Cu2SiTe3 in Fdd2, (010) surface, 12.5 Å film / GGA-PBEsol / surface energy 0.40 J/m2